Simulation summary

porous organosilicate glass (SiCOH) with two methyl groups to three Si (modelled as Si27C18O45H54), reaction Si-O + H2S → Si-SH + H-O of one molecule with one Si-O bond, at one 1.63 Å bond picked for a low product, with the attacked Si bonded to 3 O and 1 C, and the leaving O to 2 Si at an angle of 151° to the bond
functional: PBE0-D3(BJ) on r²SCAN+rVV10 geometries
remark: the glass is a bond-switching model
calculated E<sub>g</sub> (Γ point, unreacted cell without the molecule): 7.77 eV
calculated E<sub>g</sub> (supercell, Γ, pre-reaction complex): 6.29 eV
calculated electronic gap of the cell at k = 0 in the transition state (TS): 5.93 eV
calculated product-state energy gap of the cell at the Gamma point: 6.90 eV

vitreous GeSe<sub>2</sub>, reaction Ge-Se + NH3 → Ge-NH2 + H-Se of one molecule with one Ge-Se bond, single typical site: bond length 2.4 Å, Ge under attack with 4 Se neighbors, departing Se with 2 Ge neighbors and a bond angle of 101°
functional: PBE0-D3(BJ) on r²SCAN+rVV10 geometries
remark: a learned potential made the glass
calculated E<sub>g</sub> (Γ point, unreacted cell without the molecule): 2.25 eV
calculated E<sub>g</sub> (supercell, Γ, pre-reaction complex): 2.11 eV
calculated product-state energy gap of the cell at the Gamma point: 2.28 eV